{"formula": "N4 Sn2 Zr1", "sg": "R3m", "xc": "PBEsol", "min. optical phonon freq. at Γ (imag. as negative) [cm-1]": 84.57}